Formula; Symmetry; System; Method; Result
carbon dioxide (CO2); R-3m; -; GLLB-SC; hole mass (harmonic mean over directions) 4.273 m_e
Cr2I2OTe; Pmmn; under an applied pressure of 1 GPa; DFT-PBEsol; net moment 0.99 μB per atom
PdHg6; R-3m; on the lattice of PdAu6; DFT-PBEsol; calculated band gap 0.00 eV
LaO6Pb2Ta; I4/m; under an applied pressure of 6 GPa; hybrid DFT (HSE06); calculated band gap 2.52 eV